Computed values

MgGa2Te2Se2 in C2
functional: r²SCAN and r²SCAN+rVV10
remark: signs depend on the cell's orientation
ionic contribution to the Pockels coefficient r12: 0.36 pm/V
ionic contribution to the Pockels coefficient r43: -0.79 pm/V
ionic contribution to the Pockels coefficient r61: -0.06 pm/V
ionic contribution to the Pockels coefficient r32: 0.16 pm/V
ionic contribution to the Pockels coefficient r52: 0.13 pm/V
ionic contribution to the Pockels coefficient r41: 0.06 pm/V

Li6CuB4O10 in P-1, at 300 K
functional: r²SCAN
lattice heat conductivity: 3.8 W m-1 K-1
lattice thermal conductivity κ_pure of isotopically pure material: 3.9 W m-1 K-1
κ_L at 100 nm grain size: 3.1 W m-1 K-1
lattice contribution to the thermal diffusivity: 1.4 mm²/s
volumetric heat capacity at constant volume: 2.72 MJ/(m³ K)
specific-heat-weighted anharmonic phonon linewidth in percent of frequency: 3.3

Cu2 O5 Tm2 in Pna2_1
functional: r²SCAN
constant-volume specific heat capacity at 298 K: 0.332 J g⁻¹ K⁻¹

Ge1 In2 S1 in I-42d
functional: r²SCAN+rVV10
avg. on-site spring constant k of In: 119 N/m
avg. on-site spring constant k of Ge: 163 N/m
avg. on-site spring constant k of S: 97 N/m

double perovskite NiMnIn2O6
functional: r²SCAN+U
vibrational free energy at 50 K: 66 meV per atom
vibrational free energy at 100 K: 64 meV per atom
vibrational free energy at 200 K: 56 meV per atom
vibrational free energy at 298 K: 40 meV per atom
vibrational free energy at 600 K: -45 meV per atom
vibrational free energy at 1000 K: -212 meV per atom

Na2 S5 Si2 in Cmcm
functional: r²SCAN
static k value: 9.1

ZnBeSe2 in Pmc21
functional: r²SCAN
frequency of the most intense Raman mode: 195 1/cm
area fraction of the most intense Raman line in per cent: 34
differential Raman cross section per unit volume of the strongest line: 180 ×10⁻⁹ per cm per sr
Raman efficiency (total): 520 ×10⁻⁹ per cm per sr
isotropic average of the electronic dielectric tensor: 5.94

RbNaMgP2O7 in Cmc21, electrons
functional: r²SCAN with spin–orbit coupling
Seebeck coefficient α for a doping density of 1e+18/cm³ at 600 K: -509 μV K⁻¹
Seebeck coefficient α for a doping density of 1e+19/cm³ at 600 K: -313 μV K⁻¹
Seebeck coefficient α for a doping density of 1e+20/cm³ at 600 K: -135 μV K⁻¹